Computed values

compound	symmetry	system	theory	result
LuPd4In	F-43m	keeping the LuCu4In lattice	r²SCAN	density of states within about 0.2 eV of the Fermi level 0.467 states/eV per atom
Mg3Zr2	R-3m	+3% biaxial strain in the (0001) plane, other dimensions held	r²SCAN	density of states within about 0.2 eV of the Fermi level 0.578 states/eV per atom; energy relative to the unstrained cell 17.40 meV/atom; mean in-plane stress, positive in tension 3.867 GPa
Ti3RuCN3	Pmm2	-	HSE06	density of states within about 0.2 eV of the Fermi level 0.149 states/eV per atom
NbSiP	P4/nmm	+1.5% shear strain between [001] and [110]	r²SCAN	density of states within about 0.2 eV of the Fermi level 0.206 states/eV per atom; energy relative to the unstrained cell 0.067 meV/atom; shear stress 0.370 GPa
Zr2NiAl	Pmm2	-	SCAN+rVV10	density of states within about 0.2 eV of the Fermi level 0.899 states/eV per atom; mean Fermi velocity 2.176 10⁵ m/s
Nb3MoRu2	Cmmm	-0.75% equibiaxial strain in (001)	GGA-PBEsol	density of states within about 0.2 eV of the Fermi level 0.742 states/eV per atom; energy relative to the unstrained cell 2.119 meV/atom; mean in-plane stress, positive in tension -2.799 GPa
Ag2AlIn	R3m	-	rMS-RPBEl	density of states within about 0.2 eV of the Fermi level 0.298 states/eV per atom; mean Fermi velocity 11.97 10⁵ m/s
PdInO2	P6_3/mmc	-	HSE06	density of states within about 0.2 eV of the Fermi level 0.094 states/eV per atom